Task: estimate the DFT-r2SCAN result for the tetragonal Ta5As4(110) surface (space group No. 87).
Answer: H2 adsorption energy ΔE_ads in the molecular state from r2SCAN -0.33 eV